DFT results

LAK predicts that ruthenium-electrode stack, Ru(0001)/a-HfO2/Ru(0001), with one oxygen vacancy (3.3 angstrom from the electrode's outer atomic plane at interface no. 2, inside non-crystalline HfO2, bonding partners 3 Hf, 10.5×10¹³ per square centimetre) (remark: one site in one model) has a Bader charge transfer from defect to electrode, in electrons gained by the electrode of 0.98. binary-encounter-Bethe (BEB) theory on Hartree-Fock orbitals with an ωB97M-V threshold gives gaseous TiCl2I (name: dichloroiodotitanium) (remark: not checked against measurements; its ionization threshold is unsure; Hartree-Fock's electronic state may differ from DFT's) a total electron-impact ionization cross section at 70 eV of 14.2 Å², a total electron-impact ionization cross section at 100 eV of 13.4 Å², a total electron-impact ionization cross section at 200 eV of 10.2 Å², a total electron-impact ionization cross section at 500 eV of 5.86 Å² and a total electron-impact ionization cross section at 1000 eV of 3.51 Å².